Simulation summary

According to PBEsol on HSE06 geometries, the Ge(Zr)–V(O) pair in monoclinic ZrO2 (P21/c, No. 14) (charge state +1, total spin 1/2, O site with CN = 3 (avg. O–Zr 2.09 Å), point group ≈ C1) (remark: this charge is never the stable one) has a sum of Ge atomic spin populations of 0.41 electrons, a sum of O atomic spin populations of 0.51 electrons and a sum of Zr atomic spin populations of 0.07 electrons.
At the hybrid DFT (HSE06) level, the V(Ge)–V(O) pair in hexagonal GeO2 (q = +1, S = 1/2, approximately C1 symmetry) shows a sum of Ge atomic spin populations of -0.01 electrons and a sum of O atomic spin populations of 1.01 electrons.